Computed values

| formula | symmetry | case | functional | remark | result |
|---|---|---|---|---|---|
| amorphous multicomponent oxide with In, Ga and Zn cations in a mole ratio of 10:1:1 | - | In atom (bonded to 6 O; 3.70 Å from the defect) at an O vacancy holding one H (charge -1; as H on metal; the missing O was bonded to 3 In and 1 Zn; nearest metals In at 2.1 Å, In at 2.1 Å, Zn at 2.2 Å, In at 2.6 Å and Zn at 3.7 Å) | LAK on r2SCAN geometries | such values missed their lab check, which had only other elements; a learned potential made the glass; it may ionize in a larger cell; metals trap two of the electrons, and in HSE06 such forms are almost never as stable as charge +1 | QCC C_Q for In-115 -99 MHz |
| W substituting for Sc at the Σ11 (113)[1-10] symmetric tilt grain boundary in L12 Al3Sc | - | 1.81 solute atoms per nm² | r2SCAN + Landauer transport | this method missed its lab check on pure metals' clean boundaries; may not be converged | Δγ_GB (specific resistance change from the clean GB) -0.17 fΩ m²; specific resistance (resistance × area) 1.56 fΩ m²; mean electron reflection probability 47.3 %; G/A (Landauer) 0.3020 ×10¹⁵ S/m² |
| gallium nitride (GaN) | - | Ag_{Ga} defect, charge +1, spin 3/2, about C3v symmetry, nucleus: Ga with 4 N at 1.94 to 1.95 Å, 3.23 Å from the atom with the most spin, mean of 3 alike | DFT-HSE06 | the isotropic part lacks core polarization | ⁶⁹Ga isotropic hyperfine coupling -22.3 MHz; ⁶⁹Ga anisotropic hyperfine parameter b (A∥ = a + 2b) 0.64 MHz |
| Pt(c-CH2CH2CHCHCH2CHCHCH)(CH3)2* → Pt(CH3)2* + c-CH2CH2CHCHCH2CHCHCH* on Pt(111) | - | - | harmonic transition-state theory on rev-vdW-DF2 | this method missed its lab check on barriers | log10 of the site-normalized backward rate constant in s⁻¹ at unit coverages, 300 °C 3.7 |
| ordered Hf0.5Zr0.5O2 | Pc, #7 | Sc_{Hf}-N_{O} complex, polar orthorhombic, layer-by-layer Hf/Zr ordering on (001), defect charge +3, total spin 1/2, O site (nearest neighbors: 2 Hf + 1 Zr, avg. 2.11 Å), defect point group ≈ C1 | r2SCAN on HSE06 geometries | - | total spin population on the Hf atoms 0.00 electrons; total spin population on the N atoms 0.55 electrons; total spin population on the O atoms 0.42 electrons; total spin population on the Sc atoms 0.01 electrons; total spin population on the Zr atoms 0.02 electrons |
| [Sn(C6H6O7)(OH)2(H2O)2] = [Sn(C6H5O7)(OH)2(H2O)]⁻ + H2O + H⁺ in water | - | ligand, in any protonation state: citrate | ωB97M-V/C-PCM//B3LYP-D4 with no outer waters and a literature proton hydration energy | the same calculation in ωB97M-V/SMD missed its lab check | pK_a at 25 °C -5.4 |
| gallium phosphide (GaP) | - | Pd_{Ga} defect | DFT-r2SCAN | - | QTAIM charge of the Pd atom with the defect in the 0 charge state -0.04 e; QTAIM charge of the Pd atom with the defect in the -2 charge state -0.16 e; QTAIM charge of the Pd atom with the defect in the -3 charge state -0.27 e |
| dissociative step C2H2* → 2 CH* on the Si-terminated Mo3Si(110) slab precovered to 17.7 Si nm⁻² | - | supercell area of 1.35 nm² | harmonic transition-state theory on optB88-vdW//rev-vdW-DF2 | the same calculation in rev-vdW-DF2 missed its lab check on clean surfaces' barriers; the surface itself rearranges; an adsorbed state may be short-lived; the search may have missed a lower arrangement of the layer; the barrier may be too low, as DFT didn't follow the whole path | log10 of the site-normalized backward rate constant in s⁻¹ at unit coverages, 300 °C -0.2 |
| cubic ordered AlSb0.125As0.875 | F-43m, #216 | C_{i} defect, alloy with ordered site occupancies | r2SCAN with HSE06 band edges | a charge may not be stable; a lower state may be missing | lowest stable charge state q -2 e |
| Si dangling bond backed by two Si and one Ge near the SiO2/Si0.5Ge0.5(001) interface, with the Si0.5Ge0.5 strained to Si | - | 0.8 Å into the Si0.5Ge0.5 from interface 2, total charge 0, reaction: Si• + HCl → Si-Cl + H | r2SCAN+rVV10 | one path at one site in one model; the released atom ends up bonded, not free; not checked against measurements | energy difference between final and initial states, E_f − E_i -0.98 eV |
| an O vacancy near the interface of amorphous Hf0.5Zr0.5O2 on amorphous SiO2 | - | 5.6 Å into the amorphous Hf0.5Zr0.5O2 from interface 1, total charge +1, reaction: H in the O vacancy → the vacancy + H on a nearby anion | HISS + transition-state theory with a kT/h prefactor | one path at one site in one model; an end point may not be fully relaxed; may include a change elsewhere in the stack; a lower spin state wasn't relaxed; not checked against measurements | base-10 logarithm of the zero-point-corrected forward rate in s⁻¹ at 125 °C -21.5; base-10 logarithm of the zero-point-corrected forward rate in s⁻¹ at 400 °C -7.2; log10 of the reverse-reaction rate per second with zero-point vibrational energy correction, 125 °C 7.6; log10 of the reverse-reaction rate per second with zero-point vibrational energy correction, 400 °C 10.0 |
| theta-Al2O3 | C2/m, #12 | Mg_{Al} defect, at the Al site with 6 O neighbors (average distance 1.93 Å), spin moment 1 μB in the 0 charge state and 0 μB in the -1 charge state | DD-r2SCAN | from an extrapolated curve; such values missed their lab check | Franck–Condon relaxation energy in charge state 0 after a vertical transition from charge state -1 1.46 eV; mean number of phonons emitted (Huang–Rhys factor) on relaxing in charge state 0 from the charge -1 geometry 23 |